orthorhombic ordered Ba₀.₅Sr₀.₅Al(110) slab in No. 63, film 4.4 angstroms in thickness by GGA-PBEsol → surface energy 0.6 J/m²
Ti5V3C2N2 in Cm, Si substituting for C (next to 3 Ti and 3 V), 1 in 4 by GGA-PBEsol → substitution energy 3.1 eV